DFT results

compound & functional & remark & segregation energy referenced to the solute's lowest-energy site in bulk Mo (negative values favor segregation) [eV] \\
\hline
O diffusion along the Σ9 (114)[1-10] symmetric tilt grain boundary in bcc Mo & GGA-PBEsol & the same calculation in r2SCAN missed its lab check & -2.43 \\